Computed values

formula	symmetry	system	functional	remark	maximum atom-resolved spin moment [μ_B]
NaCrSSe	#160	-	mBJ	-	2.840
CrAlBr6	-	2D slab, lattice fixed to that of CrFeBr6	HSE	-	3.071
PbMnCl6	#51	-	r²SCAN	-	3.861
MgCuO2	#187	-	WC	doubtful	0.001